Calculated properties

* BaScAuS3 (P21/m), neutral Au-site vacancy (VAu), vs. pure elements, 48 atoms/cell: r²SCAN+SOC (remark: doubtful: it includes the strain energy of another functional's geometry) energy of formation -0.66 eV
* MnFeAs (F-43m), (110) surface, 5.7 Å film: PBEsol+DMFT theoretical bandgap 0.00 eV
* Ba3Sr2CaPd3Ag3 (C2): PBEsol D(E) averaged from about 0.4 eV below to about 0.4 eV above EF 0.510 states/eV per atom, isotropic shear modulus μ (Hill approximation) 16.00 GPa, Young's modulus E in the Hill approximation 41.59 GPa, maximum phonon frequency at Γ (simulation cell) 160.4 cm-1, alloy formation enthalpy from the Amm2 parent compounds BaSrPdAg and BaCaPdAg 1.221 meV atom⁻¹, Poisson's ratio νH in the Hill approximation 0.299
* Li12As2BiP (Imm2): r2SCAN conduction-band effective mass 0.29 mₑ
* Mn3Co2 (C2/m): r2SCAN theoretical bandgap 0.00 eV
* alpha-tin(II) selenide, nanosheet, 1 layer thick: r²SCAN+rVV10 cleavage energy 0.50 J/m2
* IrCo6Pt (P-6m2), neutral Co-site vacancy (VCo) (site 1 of 2), vs. pure elements, 24 atoms/cell: r2SCAN energy of formation 1.73 eV
* Mg8Au3Sn2(010) surface (Cmmm), 20.5 Å thick: HSE06 (remark: doubtful: it includes the strain energy of another functional's geometry) surface energy σ 0.85 J/m2
* CaPdSeO6(11-20) surface (P312), 7.5 Å thick: PBEsol electron affinity (EA) 6.03 eV
* NiAs-type zirconium monotelluride: r2SCAN bulk modulus B0 99 GPa
* Pt3Ag7, (110)-oriented film, film thickness ~9 Å, {111}-oriented with respect to the parent cubic axes, Cu in place of the outermost Ag: LDA vacuum work function 5.18 eV
* Ti2SnS6 (P-31m): LDA (VWN) theoretical bandgap 0.00 eV
* MgZn2-type Na2Ba, neutral interstitial N atom (N_i), 36-atom supercell, Ba-rich conditions: PBEsol energy of formation -0.34 eV
* MoReS2Te2 (Cm): r²SCAN+D3(BJ) a 27.30 Å, b-axis lattice constant 3.264 Å, lattice parameter c 5.909 Å, calculated density 7.739 g/cm^3, mean NN distance 2.491 Å, β (conventional cell) 101.4 °
* BaSr2RuSb2O6 (P3m1): PBEsol V/N 15.6 Å^3/atom
* Mg6In2Ga (P-62m): r2SCAN (remark: doubtful) D(E) averaged from about 0.4 eV below to about 0.4 eV above EF 0.289 states/eV per atom